DFT results

Crystal & Symmetry & System & Functional & Remark & Result \\
\hline
alpha-Si$_3$N$_4$ & - & La dopant on a Si site, on the 6c site with 4 N neighbours at a mean 1.74 Å, in the growth that favours it most, with chemical potentials relative to the elements of -3.27 eV for La and -1.6 eV for Si & r²SCAN with HSE06 band edges + a polaron self-interaction correction & not converged with the cell's size; not checked against measurements & energy of formation for net charge 0 with the electron chemical potential at the VBM 4.94 eV \\
4H-SiC & - & Sb dopant on a C site, on the 2b site with 4 Si neighbours at a mean 1.88 Å, in the growth that favours it most, with chemical potentials relative to the elements of 0 eV for Sb and -0.59 eV for C & r²SCAN with HSE06 band edges & not converged with the cell's size; the defect may not keep this charge in a larger cell; not checked against measurements & energy of formation for net charge +2 with the electron chemical potential at the VBM 5.20 eV \\
ordered Hf$_{0.5}$Zr$_{0.5}$O$_2$ & P2$_1$, #4 & P interstitial, an ordered alloy, in the growth that favours it most, with chemical potentials relative to the elements of 0 eV for P & r²SCAN with HSE06 band edges & a lower state may be missing; an unsure finite-size correction; not checked against measurements & energy of formation for net charge +5 with the electron chemical potential at the VBM -9.35 eV; energy of formation for net charge +4 with the electron chemical potential at the VBM -5.97 eV \\
zinc blende BP & F$\bar{4}$3m, #216 & As interstitial, in the growth that favours it most, with chemical potentials relative to the elements of 0 eV for As & r²SCAN with HSE06 band edges & a lower state may be missing; not converged with the cell's size; not checked against measurements & energy of formation for net charge +1 with the electron chemical potential at the VBM 8.77 eV; energy of formation for net charge 0 with the electron chemical potential at the VBM 9.41 eV; energy of formation for net charge -1 with the electron chemical potential at the VBM 10.69 eV; formation energy ΔE$_f$ with the Fermi level at the center of the bandgap 9.41 eV \\
ordered Ga$_{0.125}$Al$_{0.875}$N & Cm, #8 & Ge dopant on a Ga site, an ordered alloy, in the growth that favours it most, with chemical potentials relative to the elements of 0 eV for Ge and -0.27 eV for Ga & r²SCAN with HSE06 band edges & not checked against measurements & energy of formation for net charge +1 with the electron chemical potential at the VBM -1.98 eV; energy of formation for net charge -1 with the electron chemical potential at the VBM 7.52 eV; energy of formation for net charge -2 with the electron chemical potential at the VBM 13.38 eV; formation energy ΔE$_f$ with the Fermi level at the center of the bandgap 0.63 eV \\
cubic SrTiO$_3$ & Pm$\bar{3}$m, #221 & Ge dopant on a Sr site, in the growth that favours it most, with chemical potentials relative to the elements of 0 eV for Ge and -4.45 eV for Sr & r²SCAN with HSE06 band edges & not checked against measurements & energy of formation for net charge +2 with the electron chemical potential at the VBM -3.11 eV; energy of formation for net charge +1 with the electron chemical potential at the VBM -0.60 eV; energy of formation for net charge 0 with the electron chemical potential at the VBM 0.98 eV; formation energy ΔE$_f$ with the Fermi level at the center of the bandgap 0.22 eV \\
diamond cubic Si & Fd$\bar{3}$m, #227 & Cl interstitial, in the growth that favours it most, with chemical potentials relative to the elements of -1.8 eV for Cl & r²SCAN with HSE06 band edges + a hydrogenic model with r²SCAN's band mass & a lower state may be missing; not checked against measurements & energy of formation for net charge 0 with the electron chemical potential at the VBM 4.43 eV \\
polar orthorhombic ZrO$_2$ & - & W dopant on a Zr site, in the growth that favours it most, with chemical potentials relative to the elements of 0 eV for W and -4.89 eV for Zr & r²SCAN with HSE06 band edges & not checked against measurements & energy of formation for net charge +2 with the electron chemical potential at the VBM -5.54 eV; energy of formation for net charge +1 with the electron chemical potential at the VBM -2.41 eV; energy of formation for net charge 0 with the electron chemical potential at the VBM 1.00 eV; energy of formation for net charge -1 with the electron chemical potential at the VBM 5.66 eV; energy of formation for net charge -2 with the electron chemical potential at the VBM 10.44 eV; energy of formation for net charge -3 with the electron chemical potential at the VBM 15.22 eV \\